Simulation summary

At the HSE06 with spin-orbit coupling where it matters, over all directions level, ordered In0.75Ga0.25N [Cm] shows an electron effective mass m* of 0.11 mₑ. At the HSE06 with spin-orbit coupling where it matters, over all directions level, Ba2GeTe2Se2 [P21/m] shows an electron effective mass m* of 0.60 mₑ.